DFT results

Crystal  Symmetry  System  Functional  Remark  Result
α-Al2O3  R-3c  Zr incorporated on the Al sublattice, 1×10²⁰ cm⁻³ of defects in the +1 charge state, neglecting phonon-carrier scattering  HSE06 (partly with r²SCAN force constants) + T-matrix and Boltzmann transport  the same calculation in r2SCAN missed its lab check on dopants that give free carriers; the defect's scattering is probably a little low  average rate of phonon scattering by defects at 2 THz 1.2 ns⁻¹; average rate of phonon scattering by defects at 3 THz 11 ns⁻¹; average rate of phonon scattering by defects at 4 THz 180 ns⁻¹; average rate of phonon scattering by defects at 6 THz 130 ns⁻¹; average rate of phonon scattering by defects at 8 THz 110 ns⁻¹; average rate of phonon scattering by defects at 12 THz 140 ns⁻¹
diamond (C)  -  Na in an interstitial position, 1×10²⁰ cm⁻³ of defects in the +1 charge state, neglecting phonon-carrier scattering  PBEsol (partly with r²SCAN force constants) + T-matrix and Boltzmann transport  the same calculation in r2SCAN missed its lab check on dopants that give free carriers; from a small supercell, whose images affect the defect strongly  average rate of phonon scattering by defects at 4 THz 1.3 ns⁻¹; average rate of phonon scattering by defects at 6 THz 9.1 ns⁻¹; average rate of phonon scattering by defects at 8 THz 52 ns⁻¹; average rate of phonon scattering by defects at 12 THz 360 ns⁻¹; average rate of phonon scattering by defects at 16 THz 160 ns⁻¹; average rate of phonon scattering by defects at 24 THz 260 ns⁻¹